rev-vdW-DF2//r²SCAN+rVV10 predicts that the reaction 1/2 F2(g) → F(surface) on F adsorbed on clean GaN(101̄0), coverage 2.0 nm⁻² (0.99 nm² cell) (remark: not checked against measurements) has an avg. reaction energy, zero to current coverage of -2.68 eV.

rev-vdW-DF2//r²SCAN+rVV10 gives the reaction I(g) → I(surface) on Cu(100) + 1.0 I/nm² (adsorbed on the bare surface) (1.01 nm² cell) (remark: r2SCAN+rVV10 missed its lab check) an avg. reaction energy, zero to current coverage of -3.00 eV.

RPBE//r²SCAN+rVV10 predicts that the reaction O(surface) + Cl2(g) → 2 Cl(surface) + 1/2 O2(g) on initially bare bixbyite-type Y₂O₃(111) after O → 2 Cl exchange at 1.5 O sites per nm² (1.94 nm² cell) (remark: not checked against measurements) has an avg. reaction energy, zero to current coverage of -2.34 eV.

HSE06//r²SCAN+rVV10 gives the reaction O(surface) + Br2(g) → 2 Br(surface) + 1/2 O2(g) on rearranged form of bare monoclinic HfO2(001), after replacing 0.9 O per nm² by 2 Br each (1.05 nm² cell) (remark: not checked against measurements) an avg. reaction energy, zero to current coverage of -1.10 eV.

rev-vdW-DF2//r²SCAN+rVV10 predicts that the reaction OH(surface) + 1/2 Cl2(g) → Cl(surface) + 1/2 O2(g) + 1/2 H2(g) on Si0.5Ge0.5(100), with OH on each dimer's Si and H on its Ge, on alternate sides of the row, after replacing 2.4 OH per nm² by Cl (1.23 nm² cell) (remark: r2SCAN+rVV10 missed its lab check on metals; one random arrangement of the alloy) has an avg. reaction energy, zero to current coverage of 1.32 eV.

RPBE//r²SCAN+rVV10 gives the reaction HCl(g) → HCl(surface, split or whole) on structurally rearranged OH-functionalized amorphous InGaZnO₄ that has adsorbed 5.2 HCl molecules per square nanometer (1.16 nm² cell) (remark: not checked against measurements; a rebuilt layer, which a real surface needn't reach; one patch of a glass that a learned potential made) an avg. reaction energy, zero to current coverage of -0.88 eV and an average reaction energy from 3.4 per nm² to this coverage of -0.80 eV.

r²SCAN+rVV10 gives the reaction S(surface) + HF(g) + 1/2 H2(g) → F(surface) + H2S(g) on single layer of MoS₂ in which 11.5 S per nm² have been exchanged for F (1.40 nm² cell) (remark: not checked against measurements) an avg. reaction energy, zero to current coverage of 1.41 eV and an average reaction energy from 8.6 per nm² to this coverage of 1.58 eV.

RPBE//r²SCAN+rVV10 predicts that the reaction H2S(g) → S(surface) + H2(g) on initially bare Al(111), after adsorbing 7.3 S per nm² (0.83 nm² cell) (remark: r2SCAN+rVV10 missed its lab check; a rebuilt layer, which a real surface needn't reach) has an avg. reaction energy, zero to current coverage of -1.27 eV.

r²SCAN+rVV10 gives the reaction N(surface) + 3/2 Cl2(g) → 3 Cl(surface) + 1/2 N2(g) on β-Si₃N₄(101̄0) after N → 3 Cl substitution at 2.3 sites/nm² on the clean surface (1.32 nm² cell) (remark: not checked against measurements; a rebuilt layer, which a real surface needn't reach) an avg. reaction energy, zero to current coverage of -6.89 eV.

RPBE//r²SCAN+rVV10 gives the reaction HF(g) → HF(surface, split or whole) on rearranged fluorinated (1̄11)-oriented monoclinic ZrO₂ surface with F, after adsorption of 1.5 × 10¹⁴ HF molecules/cm² (1.33 nm² cell) (remark: not checked against measurements) an avg. reaction energy, zero to current coverage of -0.07 eV and an average reaction energy from 0.8 per nm² to this coverage of 0.03 eV.

rev-vdW-DF2//r²SCAN+rVV10 predicts that the reaction OH(surface) + HCl(g) → Cl(surface) + H2O(g) on Cl-substituted, OH-terminated amorphous SiO₂ (rearranged, 2.8 OH nm⁻² replaced) (1.45 nm² cell) (remark: not checked against measurements; a rebuilt layer, which a real surface needn't reach; one patch of a glass that a learned potential made) has an avg. reaction energy, zero to current coverage of 0.19 eV and an average reaction energy from 1.4 per nm² to this coverage of 0.20 eV.

r²SCAN+rVV10 predicts that the reaction Br(g) → Br(surface) on Mo(110) + 1.2 Br/nm² (adsorbed on the bare surface) (0.84 nm² cell) (remark: this method missed its lab check) has an avg. reaction energy, zero to current coverage of -4.25 eV.

HSE06//r²SCAN+rVV10 gives the reaction Cl(surface) + 1/2 F2(g) → F(surface) + 1/2 Cl2(g) on silicon (100)-(2×1) with a single chlorine on each dimer atom, after 5.1 Cl per nm² are replaced by fluorine (1.18 nm² cell) (remark: r2SCAN+rVV10 missed its lab check on metals) an avg. reaction energy, zero to current coverage of -2.12 eV.

r²SCAN+rVV10 gives the reaction 1/2 Cl2(g) → Cl(surface) on Cl adsorbed on clean GaAs(110), coverage 8.9 nm⁻² (1.35 nm² cell) (remark: this method missed its lab check on metals; a rebuilt layer, which a real surface needn't reach) an avg. reaction energy, zero to current coverage of -1.79 eV and an average reaction energy from 5.9 per nm² to this coverage of -1.34 eV.

rev-vdW-DF2//r²SCAN+rVV10 predicts that the reaction 1/2 F2(g) → F(surface) on (010)-oriented NiSi (Pnma axes, b shortest) with 10.6 fluorine atoms per square nanometer adsorbed on its previously bare surface (1.13 nm² cell) (remark: not checked against measurements; a rebuilt layer, which a real surface needn't reach; the starting surface has a lower form) has an avg. reaction energy, zero to current coverage of -3.98 eV and an average reaction energy from 7.1 per nm² to this coverage of -3.61 eV.

RPBE//r²SCAN+rVV10 gives the reaction OH(surface) + HBr(g) → Br(surface) + H2O(g) on hydroxylated anatase TiO₂(001) surface bearing 4.7 terminal OH/nm², after 0.8 OH/nm² were substituted by Br (1.28 nm² cell) (remark: not checked against measurements; a rebuilt layer, which a real surface needn't reach) an avg. reaction energy, zero to current coverage of -0.12 eV.